{"compound": "FrV2SbO8", "space_group": "P-3", "method": "r2SCAN meta-GGA", "occupation n_3d per V atom": 2.9, "V 3d-band center vs. VBM (occupied states) [eV]": -2.77, "occupation n_5s per Sb atom": 0.6, "Sb 5s-band center vs. VBM (occupied states) [eV]": -7.83, "occupation n_5p per Sb atom": 1.0, "Sb 5p-band center vs. VBM (occupied states) [eV]": -4.81}
{"compound": "In2Sn2O7", "space_group": "Fd-3m", "method": "r2SCAN meta-GGA", "occupation n_5p per Sn atom": 0.9, "Sn 5p-band center vs. VBM (occupied states) [eV]": -3.80, "occupation n_2p per O atom": 5.0, "O 2p-band center vs. VBM (occupied states) [eV]": -2.48}
{"compound": "ZnAu2(CN)8·8H2O", "space_group": "P-1", "method": "r2SCAN+rVV10", "occupation n_2p per O atom": 5.0, "O 2p-band center vs. VBM (occupied states) [eV]": -3.19, "occupation n_2p per N atom": 3.6, "N 2p-band center vs. VBM (occupied states) [eV]": -2.39, "occupation n_1s per H atom": 0.4, "H 1s-band center vs. VBM (occupied states) [eV]": -6.30}
{"compound": "SrCrCuAs2", "space_group": "I-4m2", "method": "r2SCAN meta-GGA", "occupation n_4p per As atom": 4.3, "centroid of the occupied As 4p PDOS (EF = 0) [eV]": -3.25}
{"compound": "Ta9O25As", "space_group": "I-4", "method": "r2SCAN meta-GGA", "occupation n_5d per Ta atom": 2.3, "Ta 5d-band center vs. VBM (occupied states) [eV]": -3.76, "occupation n_4s per As atom": 0.5, "As 4s-band center vs. VBM (occupied states) [eV]": -8.73, "occupation n_4p per As atom": 1.1, "As 4p-band center vs. VBM (occupied states) [eV]": -4.98}
{"compound": "shandite-type Pb2Ni3Se2", "space_group": "R-3m", "method": "r2SCAN meta-GGA", "occupation n_4p per Se atom": 4.5, "centroid of the occupied Se 4p PDOS (EF = 0) [eV]": -4.15}
{"compound": "Ba2Cu2GaF12", "space_group": "P-1", "method": "r2SCAN meta-GGA", "occupation n_5p per Ba atom": 6.0, "Ba 5p-band center vs. VBM (occupied states) [eV]": -10.38, "occupation n_3d per Cu atom": 8.9, "Cu 3d-band center vs. VBM (occupied states) [eV]": -3.39, "occupation n_4s per Ga atom": 0.4, "Ga 4s-band center vs. VBM (occupied states) [eV]": -7.17}
{"compound": "MnGdTeO6", "space_group": "C2/c", "method": "r2SCAN+U", "occupation n_5s per Te atom": 0.7, "Te 5s-band center vs. VBM (occupied states) [eV]": -10.44, "occupation n_5p per Te atom": 1.2, "Te 5p-band center vs. VBM (occupied states) [eV]": -6.63, "occupation n_2p per O atom": 5.0, "O 2p-band center vs. VBM (occupied states) [eV]": -3.73}
{"compound": "MoW3Se4S4", "space_group": "P3m1", "method": "r2SCAN+rVV10", "occupation n_5d per W atom": 5.0, "W 5d-band center vs. VBM (occupied states) [eV]": -3.38, "occupation n_4d per Mo atom": 5.1, "Mo 4d-band center vs. VBM (occupied states) [eV]": -3.88, "occupation n_4p per Se atom": 4.2, "Se 4p-band center vs. VBM (occupied states) [eV]": -3.61}
{"compound": "Sn3CuZr5", "space_group": "P6_3/mcm", "method": "r2SCAN meta-GGA", "occupation n_5p per Sn atom": 3.0, "centroid of the occupied Sn 5p PDOS (EF = 0) [eV]": -2.53}
{"compound": "SnHg2F6", "space_group": "P-1", "method": "r2SCAN+rVV10", "occupation n_2p per F atom": 5.7, "F 2p-band center vs. VBM (occupied states) [eV]": -3.52}
{"compound": "CoY2Ge2", "space_group": "C2/m", "method": "r2SCAN meta-GGA", "occupation n_4d per Y atom": 2.1, "centroid of the occupied Y 4d PDOS (EF = 0) [eV]": -2.28, "occupation n_3d per Co atom": 7.9, "centroid of the occupied Co 3d PDOS (EF = 0) [eV]": -1.89, "occupation n_4s per Ge atom": 1.4, "centroid of the occupied Ge 4s PDOS (EF = 0) [eV]": -8.87}
{"compound": "Ir2In2B", "space_group": "Immm", "method": "r2SCAN meta-GGA", "occupation n_2p per B atom": 2.3, "centroid of the occupied B 2p PDOS (EF = 0) [eV]": -5.29}
{"compound": "CdCs2PH", "space_group": "P2_1/m", "method": "r2SCAN+rVV10", "occupation n_1s per H atom": 1.6, "H 1s-band center vs. VBM (occupied states) [eV]": -3.00}
{"compound": "TiCoZn2", "space_group": "P21/m", "method": "r2SCAN meta-GGA", "occupation n_3d per Ti atom": 3.2, "centroid of the occupied Ti 3d PDOS (EF = 0) [eV]": -1.78, "occupation n_3d per Co atom": 7.9, "centroid of the occupied Co 3d PDOS (EF = 0) [eV]": -2.27, "occupation n_3d per Zn atom": 9.9, "centroid of the occupied Zn 3d PDOS (EF = 0) [eV]": -7.48}
{"compound": "Ga3Co5Ge2", "space_group": "Cmcm", "method": "r2SCAN meta-GGA", "occupation n_4s per Ge atom": 1.4, "centroid of the occupied Ge 4s PDOS (EF = 0) [eV]": -9.36, "occupation n_4p per Ge atom": 2.9, "centroid of the occupied Ge 4p PDOS (EF = 0) [eV]": -4.15}